First-principles data

## copper (110), 3.8 Å film
GGA-PBE results
remark: doubtful: it includes the strain energy of another functional's geometry
surface energy σ: 1.52 J m⁻²
experimental value: Cu (Fm-3m): mean surface energy 1.7 J/m² (approximate, solid-vapour)

## hexagonal niobium disilicide (0001), 4.4 Å film
RPBE results
remark: doubtful: it includes the strain energy of another functional's geometry
surface energy σ: 1.96 J m⁻²

## C54 TiSi2 (space group Fddd), (001) surface, 8.6 Å film
DFT-LDA results
remark: doubtful: it includes the strain energy of another functional's geometry
surface energy σ: 2.26 J m⁻²

## B1 indium(II) selenide (110), 8.4 Å film
PW91 results
remark: doubtful: it includes the strain energy of another functional's geometry
surface energy σ: 0.21 J m⁻²